DFT results

HSE06@PBE predicts that ordered Hf₀.₅Zr₀.₅O₂ (Pmmn) (under biaxial strain of -1% in the (001) plane) has a calculated energy gap of 6.3 eV.
MACE-MPA-0+D3(BJ) (machine-learned potential) predicts that wurtzite ZnO (P63mc) has an E_form of -1.6 eV per atom. Experimentally, it has a formation enthalpy of -83.17 kcal/mol (powder, 298 K, inactive, BET 0.5 m2/g).
PBE+D3(BJ) predicts that P₄O₃S₃ (C2) has an atomic volume of 18 Å3/atom.
LDA predicts that Sr2ScTaO6 (P4/mmm) (+3.6% shear strain between [110] and [001]) (remark: doubtful) has a me* of 0.40 m_e.
PBE predicts that ZrTaN2 (P4/mmm) has an atomic volume of 11 Å3/atom.
r2SCAN predicts that PbCdSSe (P3m1) (uniaxially strained by -0.5% along [112̄0]) has an average transverse strain of 0.165 %.
PBE predicts that Rb2MoO4 (C2/m) (+2% uniaxial strain along [100]) has a harmonic mean of the directional hole effective masses of 4.276 m_e, a strain-induced change in total energy of 0.708 meV/atom and a uniaxial stress (tension positive) of 0.567 GPa.
PBEsol predicts that La2CoZrO6 (P4/mmm) (on the lattice of La2CoTiO6) has a mean nearest-neighbour distance of 2.018 angstrom and an avg. NN distance at the Zr site (6 neighbors) of 1.954 angstrom.